Computed values

iron-niobium-boron metallic glass (76 at.% Fe, 10 at.% Nb and 14 at.% B)
functional: DFT-r2SCAN
remark: a learned potential made the glass
harmonic heat capacity (500 K): 0.445 J/(g K)
harmonic heat capacity (600 K): 0.451 J/(g K)

amorphous Si95B5 oxynitride with 20% N
functional: r2SCAN+rVV10
remark: a learned potential made the glass; the cells have voids
harmonic heat capacity (500 K): 0.976 J/(g K)
harmonic heat capacity (600 K): 1.04 J/(g K)

a-Si-Zr-B-O (cation ratio Si:Zr:B = 74:16:10)
functional: r2SCAN+rVV10
remark: a learned potential made the glass
harmonic heat capacity (500 K): 0.860 J/(g K)
harmonic heat capacity (600 K): 0.915 J/(g K)

a-In-Zn-Ge-O (cation ratio In:Zn:Ge = 45:32:23)
functional: r2SCAN+rVV10
remark: a learned potential made the glass
harmonic heat capacity (500 K): 0.489 J/(g K)
harmonic heat capacity (600 K): 0.504 J/(g K)

amorphous Hf53Zr34Ti13 oxide
functional: r2SCAN+rVV10
remark: a learned potential made the glass
harmonic heat capacity (500 K): 0.407 J/(g K)
harmonic heat capacity (600 K): 0.421 J/(g K)

amorphous Ge63Nb29Ti8 oxide
functional: r2SCAN+rVV10
remark: a learned potential made the glass; the cells have voids
harmonic heat capacity (100 K): 0.216 J/(g K)
harmonic heat capacity (150 K): 0.317 J/(g K)
harmonic heat capacity (200 K): 0.395 J/(g K)
harmonic heat capacity (250 K): 0.456 J/(g K)
harmonic heat capacity (300 K): 0.504 J/(g K)
harmonic heat capacity (400 K): 0.569 J/(g K)

amorphous La50Ta19Hf17Bi14 oxide
functional: r2SCAN+rVV10
remark: a learned potential made the glass
harmonic heat capacity (100 K): 0.144 J/(g K)
harmonic heat capacity (150 K): 0.201 J/(g K)
harmonic heat capacity (200 K): 0.242 J/(g K)
harmonic heat capacity (250 K): 0.271 J/(g K)
harmonic heat capacity (300 K): 0.292 J/(g K)
harmonic heat capacity (400 K): 0.317 J/(g K)

amorphous Sn7Se93
functional: r2SCAN+rVV10
remark: a learned potential made the glass
harmonic heat capacity (500 K): 0.300 J/(g K)
harmonic heat capacity (600 K): 0.302 J/(g K)